First-principles data

Calculations on Ga2YCaSi2 (space group P-6m2, #187) with r2SCAN, from the optical spectrum yield a plasma energy of the free electrons of 3.91 eV.